Simulation summary

## Ge (Fd-3m, #227), He_i at the (111) ESF, 0 charge state, referenced to its preferred site in the bulk
r2SCAN (VASP) results
remark: not checked against measurements
E_seg (0.4 Å from the fault midplane, coordinated by 4 Ge): 0.011 eV
E_seg (3.3 Å from the fault midplane, coordinated by 6 Ge): -0.284 eV